Simulation summary

ωB97M-V/C-PCM//B3LYP-D4 predicts that Si-Si oxidation in the SiH2(SiH3)-SiH3 silicon cluster model by HOCl(aq) (one-step oxidation, [etchant] = 1 M, 3 extra explicit H2O) (remark: this method missed its lab check) has a complexation free energy at 25 °C (reactant complex minus separated reactants) of 34.7 kJ/mol, a Gibbs energy of the transition state relative to the separated reactants (2 Si-O bonds form, Si-Si breaks, O-Cl breaks and 2 H transfers, 25 °C) of 124.2 kJ/mol and a Gibbs free energy change from the separated reactants to the product complex at 25 °C of -392.4 kJ/mol.
CCSD(T)//ωB97X-D3(BJ) gives the gas-phase dissociative electron attachment e⁻ + ZrCl(OMe) → ZrCl⁻ + OCH3 (remark: not checked against measurements; a ground state's spin is unsure) a thermochemical threshold E_th(0 K) of 4.15 eV.
r2SCAN predicts that an isolated [001] wire in vacuum, 1.72 nm in diameter, of CuAl2 (copper dialuminide) [No. 140] (78 atoms per unit cell, composition Al52Cu26) has a mean relative bond-length change Δd/d_0 on relaxing the ideal bulk-truncated structure of -0.8 % and a maximum internuclear distance across the wire of 15.9 Å.
ωB97M-V//ωB97X-D3(BJ) predicts that the gas-phase dissociative ionization e⁻ + Co(CO)2(NO)(NCMe) → Co(CO)(NO)(NCMe) + CO⁺ + 2 e⁻ (NCMe: acetonitrile) (remark: not checked against measurements; spin-contaminated) has a thermochemical threshold E_th(0 K) of 15.24 eV.